According to HSE06, interstitial oxygen close to the interface of amorphous Al$_{2}$O$_{3}$ with the (001) face of In$_{2}$O$_{3}$ in the bixbyite structure (0.4 Å from interface 2 in a-Al$_{2}$O$_{3}$, coordinated by 2 Al and 1 In in the +2 charge state and by 4 Al in the -2 charge state) (remark: one site in one model; the defect moves or rebonds away from this site; its depth differs with its charge; this method missed its lab check) has an isotropic HFCC (17O) of the atom with the largest spin population, charge state +1 of -46.9 MHz.

At the PBEsol level, the band of the symmetric Mo-F stretch of F bonded to three Mo (2 modes per cell) at the reacting site before the step WF4* → WF3* + F* (earlier: WF6 dissociates at its bond to F, then the fragment gives F to the face) on bare (110)-oriented Mo (1.1 nm² per periodic cell) shows a bond length averaged over the stretching bonds of 2.169 angstrom.

According to r2SCAN on r2SCAN+rVV10 geometries, one Kr atom in amorphous Nb2O5 (at one cell's lowest site, centred 2.6 Å from the nearest atom of the undisturbed glass, closest contact Kr to O 2.81 Å) (remark: not checked against measurements; a learned potential made the glass) has a dissolution energy (referenced to the free gas, negative if favorable) of 0.88 eV.

According to DD-RSH-CAM, interstitial Ru in ZrSiO4 (space group I41/amd) (remark: a lower state may be missing; the carriers may be the host's own; a charge may not be stable; a further charge may be stable; this method missed its lab check) has a maximum stable charge state, q$_{max}$ of 5 e.

At the HSE06 on r2SCAN geometries level, an O atom (bonded to 1 Ga and 2 Zn; 2.66 Å from the defect) at an O vacancy holding one H (charge +1; as H on metal; the missing O was bonded to 2 Ga and 1 Zn; nearest metals Ga at 1.6 Å, Zn at 2.4 Å, Ga at 2.4 Å, Ga at 3.1 Å and Ga at 3.1 Å) in amorphous oxide of Ga and Zn in the atomic ratio 2:1 (remark: such values missed their lab check; a learned potential made the glass) shows a ¹⁷O quadrupolar coupling constant C_Q of 4.42 MHz.

At the HSE06 level, Ag on Hf's site in HfZrO4 (space group Pc) (net spin 0 μB at charge -1 and 1 μB at charge -2) (remark: such values missed their lab check) shows a relaxation energy in charge state -1, from the equilibrium geometry of charge state -2 of 1.00 eV, a S (q = -1, from the q = -2 geometry) of 20, an effective vibrational energy ħΩ of the charge -1 state along the -1/-2 configuration coordinate of 42 meV, a relaxation energy in charge state -2, from the equilibrium geometry of charge state -1 of 1.14 eV, a S (q = -2, from the q = -1 geometry) of 24 and an effective vibrational energy ħΩ of the charge -2 state along the -1/-2 configuration coordinate of 41 meV.

According to r2SCAN ΔSCF on HSE06 geometries, an added N atom (bonded to 1 H at 1.02 Å and 2 Si at 1.71 to 1.73 Å; 0.8 Å into the Si from the interface) at a regular Si-Si bond with added NH (charge 0; 0.8 Å into the Si from the interface) in a stack of model of the nitrided Si(001)–SiO$_{2}$ interface (remark: atoms' shifts narrowly missed their lab check; one small model of the interface) has a N 1s peak position in binding energy (zero at the Si VBM, one-point experimental calibration) of 397.27 eV.

According to ωB97M(2) with measured sublimation enthalpies and rev-vdW-DF2's formation energy of the solid, the reaction Ti(C6H6)2(g) + 14 H2(g) + 2 SiH4(g) → TiSi2(s) + 12 CH4(g) (remark: the same calculation in ωB97M-V missed its lab check) has an enthalpy change of the reaction at 298 K of -13.66 eV.

At the LAK on r2SCAN geometries level, the 3C polytype of SiC (F-43m) with beryllium substituting for 3.12% of the carbon at a dopant density of 1.5×10²¹ cm⁻³ (non-SOC calculation, ordered array of charge-neutral dopants, undoped r2SCAN cell parameters, dopant point group -42m) (remark: not checked against measurements; another form is close in energy, and other methods may prefer it; the valence band edge is ill-defined) shows a calculated mean energy of the lowest minority-spin impurity band in the gap above the valence band edge of 0.85 eV, a calculated E$_{min}$(IB, minority spin) − E$_{VBM}$ for the lowest in-gap impurity band of 0.58 eV, a calculated E$_{top}$ − E$_{VBM}$ of the lowest minority-spin in-gap impurity band of 1.10 eV, a lowest in-gap impurity-band occupancy (minority spin) of 100 %, a PDOS weight on Be of the lowest minority-spin in-gap impurity state of 25 % and a percentage of the lowest-energy minority-spin dopant-induced gap band residing on atoms next to beryllium of 28 %.

According to HSE06, a titanium dopant on a zinc site in cubic ZnS (most stable geometry for each charge state) (remark: not checked against measurements) has an isotropic elastic dipole in charge state +2 with the Fermi level at the VBM (positive for lattice expansion) of 6.2 eV.

At the RPBE//rev-vdW-DF2 level, atomic H adsorbate on Si-terminated IrSi(011), indexed with b < a < c, with a preadsorbed I density of 8.3 per nm² (slab cell with a surface area of 1.57 nm²) (remark: the same calculation in rev-vdW-DF2 missed its lab check on clean surfaces) shows a formation energy referenced to gas-phase H$_{2}$ of -0.31 eV and a weakening of adsorption relative to the clean surface (positive if weaker) of -0.08 eV.

According to PBEsol ΔSCF on r2SCAN+rVV10 geometries, an N atom (in C6H18N3Sn; bonded to 2 C and Sn, and to Hf of the surface; one of 2 alike) of the adsorbed product of the step Sn(NMe2)4 → Sn(NMe2)3* + NMe2* on clean m-HfO$_{2}$(-111) (coverage = 0.76/nm2) (remark: not checked against measurements; the product may have lower forms) has a N 1s binding energy shift with respect to N bound to 2 C and one Sn in gas-phase TDMASn of 0.61 eV.

According to r2SCAN+rVV10//rev-vdW-DF2, NO adsorbed on Al/Cu-terminated η2-CuAl(001) (axes b < c < a) (remark: the same calculation in rev-vdW-DF2 missed its lab check) has an E$_{ads}$ (negative if bound) of -2.60 eV and an energy of formation from NH$_{3}$(g), H$_{2}$O(g) and H$_{2}$(g) of 1.86 eV.

At the harmonic transition-state theory on r2SCAN+rVV10//rev-vdW-DF2 level, the elementary step H$_{2}$O$_{2}$* → 2 OH* on an Ir(111) slab with 1.9 EtCp/nm² precoverage (slab cell with a surface area of 1.61 nm²) (remark: the same calculation in rev-vdW-DF2 missed its lab check on clean surfaces' barriers; any barrier to entering the layer is left out) shows a log10 of the probability of reaction per impinging gas molecule at 300 °C, provided the layer does not block it of 0.0.

According to rev-vdW-DF2, the step SiH$_{3}$CH$_{3}$* → SiH$_{2}$CH$_{3}$* + H* on Cp-precovered CoSi(100) (Co/Si termination, 1.9 Cp nm⁻²) (slab cell with a surface area of 1.56 nm²) (remark: this method missed its lab check on clean surfaces' barriers; the clean surface's cell may differ in width) has a transition-state destabilization relative to the clean surface, both energies referenced to the gas (positive = less stable) of -0.06 eV.

According to r2SCAN-D4/SMD//B3LYP-D4 with no outer waters, the aqueous equilibrium [Hf(OH)4(H2O)2] + C6H15NO3 ⇌ [Hf(C6H12NO3)(OH)(H2O)2] + 3 H2O (ligand, in any protonation state: triethanolamine) (remark: not checked against measurements, and ωB97M-V/SMD's mean absolute error on binding constants is 9.3 log units) has a decimal logarithm of the equilibrium constant K at 25 °C of 8.3.